Calculated properties

compound & space group & system & method & remark & result & expt. \\
\hline
TiO2 & Fm-3m & cell parameters taken from ZrO2 & BLYP & - & hole mass (harmonic mean over directions) 0.566 m_e & unstrained TiO2 (anatase, I41/amd): hole mass 0.8 m_e (298 K) \\
Li2TaNbO6 & Fm-3m & - & mBJ & doubtful & hole mass (harmonic mean over directions) 1.841 m_e & - \\
ordered In0.25Ga0.75Se & Cm & under biaxial strain of +1.6% in the (100) plane & r2SCAN+D3(BJ) & - & hole mass (harmonic mean over directions) 0.236 m_e; energy relative to the unstrained cell 4.265 meV/atom; mean in-plane stress, positive in tension 1.679 GPa & - \\
YNbO4 & Cmmm & - & DFT (PBE) & - & hole mass (harmonic mean over directions) 2.445 m_e & - \\
Ba2OCl2 & Cmmm & - & DFT (PBEsol) & doubtful & hole mass (harmonic mean over directions) 2.571 m_e & - \\
ordered Zr0.75Ti0.25O2 & Amm2 & - & DFT (LDA) & doubtful & hole mass (harmonic mean over directions) 1.641 m_e & - \\
MgZnSc4O8 & F-43m & - & PBE+U & - & hole mass (harmonic mean over directions) 1.088 m_e & - \\
wurtzite H4NF & - & - & PBEsol+D3 & doubtful & hole mass (harmonic mean over directions) 5.658 m_e & - \\
Na2PdC2 & P-3m1 & at 5 GPa & DFT (r2SCAN) & - & hole mass (harmonic mean over directions) 1.649 m_e & - \\
Pb3AsPO8 & R3m & at 8 GPa & DFT (r2SCAN) & doubtful & hole mass (harmonic mean over directions) 1.431 m_e & - \\
InGaAlSb3 & Cm & - & SCAN & doubtful: the gap is so narrow that the bands may be inverted & hole mass (harmonic mean over directions) 0.053 m_e & - \\
Li2ZrTeO6 & R3 & - & DFT (PBEsol) & doubtful & hole mass (harmonic mean over directions) 2.579 m_e & - \\
Hf3N2O3 & Cmcm & -2.25% [100] uniaxial strain, lateral dimensions fixed & DFT (PBE) & - & hole mass (harmonic mean over directions) 0.882 m_e & - \\
Sn3Ge5Se7Te & Pm & applied [100]–[010] shear of +3.6% & DFT (LDA) & - & hole mass (harmonic mean over directions) 0.276 m_e; energy relative to the unstrained cell 4.379 meV/atom; shear stress 1.628 GPa & - \\
ordered Ge0.5Si0.5O2 & P21 & (001) biaxial strain, ε∥ = +3%, ε⊥ = 0 & DFT (LDA) & doubtful & hole mass (harmonic mean over directions) 2.671 m_e; energy relative to the unstrained cell 2.337 meV/atom & - \\
Sr2HfTiO6 & C2/m & - & MS2 & doubtful & hole mass (harmonic mean over directions) 1.642 m_e & - \\
SnSi5C6 & P31m & - & GFN1-xTB (tight binding) & - & hole mass (harmonic mean over directions) 1.059 m_e; shear modulus (Hill average) 118.1 GPa; Young's modulus (Hill average) 294.2 GPa; elastic constant C11 366.4 GPa; elastic constant C12 122.2 GPa & - \\
RbFeBr4 & P4/mmm & - & DFT (PBEsol) & doubtful: the gap is so narrow that the bands may be inverted & hole mass (harmonic mean over directions) 0.465 m_e & - \\
GeSi3 & Cm & - & DFT (PBEsol) & - & hole mass (harmonic mean over directions) 0.174 m_e & - \\
Y2PbSnO6 & R-3 & - & DFT (PBEsol) & doubtful & hole mass (harmonic mean over directions) 7.569 m_e & - \\
SnSi2O6 & C222 & - & DFT (PBE) & doubtful & hole mass (harmonic mean over directions) 1.944 m_e & - \\
Mg3Ga2O5Cl2 & I4/mmm & - & PBE+D3(BJ) & - & hole mass (harmonic mean over directions) 1.316 m_e & - \\
BaSrTi2O6 & P4/mmm & under biaxial strain of -1.5% in the (110) plane & DFT (PBEsol) & - & hole mass (harmonic mean over directions) 1.162 m_e; energy relative to the unstrained cell 7.190 meV/atom; mean in-plane stress, positive in tension -6.097 GPa & - \\
InGaO3 & P63/mmc & -1.6% biaxial strain in the (0001) plane & DFT (LDA) & - & hole mass (harmonic mean over directions) 1.732 m_e; energy relative to the unstrained cell 6.267 meV/atom; mean in-plane stress, positive in tension -5.783 GPa & - \\
SnGeSi2O8 & Immm & - & PBE+U & - & hole mass (harmonic mean over directions) 1.404 m_e & - \\
SrCaPt3O8 & R3m & - & DFT (PBEsol) & - & hole mass (harmonic mean over directions) 2.719 m_e & - \\
KLaSn2O6 & P4/mmm & +3% [001] uniaxial strain, lateral dimensions fixed & PBE+D3(BJ) & - & hole mass (harmonic mean over directions) 2.097 m_e & - \\
Ga2AlP3 & C222 & under biaxial strain of -1.5% in the (010) plane & DFT (PBE) & - & hole mass (harmonic mean over directions) 0.264 m_e; energy relative to the unstrained cell 4.220 meV/atom; mean in-plane stress, positive in tension -2.099 GPa & - \\
low quartz (SiO2) & - & under biaxial strain of +1.5% in the (0001) plane & PBE+D4 & doubtful & hole mass (harmonic mean over directions) 3.528 m_e & - \\
YSc2In2N5 & Immm & +2% biaxial strain in the (100) plane, other dimensions held & DFT (PBEsol) & - & hole mass (harmonic mean over directions) 0.426 m_e; energy relative to the unstrained cell 12.92 meV/atom; mean in-plane stress, positive in tension 8.245 GPa & - \\
cubic BaTiO3 & - & - & DFT (r2SCAN) & doubtful & hole mass (harmonic mean over directions) 1.194 m_e & - \\
SnZnO2 & P4mm & - & DFT (PBEsol) & doubtful & hole mass (harmonic mean over directions) 1.065 m_e & - \\